| crystal | symmetry | system | functional | remark | result |
|---|---|---|---|---|---|
| monoclinic Hg₂Ge₂AsP₃ | C2 | at 600 K | DFT (r2SCAN) | - | frequency at which the normalised accumulated lattice thermal conductivity for 100 nm crystallites reaches 50% 44 cm^-1; frequency at which the normalised accumulated lattice thermal conductivity for 100 nm crystallites reaches 90% 132 cm^-1 |
| SrO2 | Pnma | holes | r2SCAN + SOC | - | thermoelectric power at 900 K and a carrier density of 1e+18 cm⁻³ 850 uV/K; thermoelectric power at 900 K and a carrier density of 1e+19 cm⁻³ 651 uV/K; thermoelectric power at 900 K and a carrier density of 1e+20 cm⁻³ 453 uV/K; thermoelectric power at 900 K and a carrier density of 1e+21 cm⁻³ 258 uV/K |
| rhombohedral CdZnSe₂ | R3m | - | r2SCAN and r2SCAN+rVV10 | - | high-frequency relative permittivity 6.54; ionic part of the relative permittivity 3.31; refraction index 2.56; optical anisotropy Δn 0.020; reflectance R (hν < Eg) 0.192; optical polarizability 15.7 Å³ per formula unit |
| tetragonal MgCdSn₂P₄ | I4̄ | electron transport | r2SCAN + SOC | - | thermoelectric power at 900 K and a carrier density of 1e+18 cm⁻³ -430 uV/K; thermoelectric power at 900 K and a carrier density of 1e+19 cm⁻³ -252 uV/K; thermoelectric power at 900 K and a carrier density of 1e+20 cm⁻³ -170 uV/K |
| rhombohedral gadolinium scandate (GdScO₃) | R3̄ | at 600 K | DFT (r2SCAN) | - | lattice thermal conductivity κL in the a direction 3.5 W/(m·K); lattice thermal conductivity along the b axis 3.5 W/(m·K); lattice thermal conductivity along the c axis 3.3 W/(m·K) |
| LiNbO3-type FeScO₃ | R3c | at 600 K | r2SCAN+U | - | median phonon mean free path for heat conduction 19 nm; median group velocity vg of the heat carriers 4.1 km/s; τ_median of heat-conducting phonons 4.1 ps |
| KB5O6(OH)4·2H2O | Aea2 | - | r2SCAN and r2SCAN+rVV10 | - | max. EO coefficient rij 1.10 pm/V; maximum n³r 3.35 pm/V; maximum electro-optic figure of merit n³r/ε (ε along the field) 0.75 pm/V |
| Ba2SrCaSe4 | P2/m | holes | r2SCAN + SOC | - | maximum PF/τ at room temperature 6.9 ×10¹⁰ W/(m K² s); maximum PF/τ at 600 K 20 ×10¹⁰ W/(m K² s); maximum PF/τ at 900 K 36 ×10¹⁰ W/(m K² s) |
| monoclinic zinc azide (Zn(N₃)₂) | P2₁/c | - | r2SCAN and r2SCAN+rVV10 | - | εs 5.5 |
| monoclinic Sr₄Ru₄O₁₁ | Pm | - | DFT (r2SCAN) | - | calculated bandgap energy 0.00 eV |
| cubic antiperovskite Mg₃AsN | - | - | DFT (r2SCAN) | - | ΔE_hull 0.0 meV atom⁻¹; energy of cohesion 3.45 eV/atom; theoretical density 3.62 g cm⁻³ |
| monoclinic ZnNiP₄O₁₂ | C2/c | - | r2SCAN+U | - | constant-volume specific heat capacity at 298 K 0.646 J/(g K) |
| orthorhombic NdRe₄Si₂ | Pnnm | - | DFT (PBEsol) | - | rms Fermi velocity 0.31 ×10⁶ m/s; ħω_ln 15 meV; coupling-weighted RMS phonon energy 20 meV; product λ⟨ω²⟩ of electron-phonon coupling strength and mean-square phonon energy 180 meV²; median phonon energy weighted by α²F(ω)/ω 15 meV; highest phonon energy ħω_max 54 meV |
| hexagonal zirconium ruthenium phosphide | - | - | DFT (r2SCAN) | - | average phonon frequency of the Zr atoms 169 cm^-1; average phonon frequency of the Ru atoms 161 cm^-1; average phonon frequency of the P atoms 312 cm^-1 |
| orthorhombic Sr₂GeSe₂S₂ | Ama2 | - | r2SCAN+rVV10 and r2SCAN | - | second-order elastic constant C44 21.8 GPa; second-order elastic constant C55 24.5 GPa; second-order elastic constant C66 21.3 GPa |
| RbLiCrO4 | P63 | - | DFT (r2SCAN) | signs depend on the cell's orientation | e14 coefficient -0.02 C m⁻²; e15 coefficient 0.09 C m⁻²; e31 coefficient 0.17 C m⁻²; e33 coefficient -0.23 C m⁻² |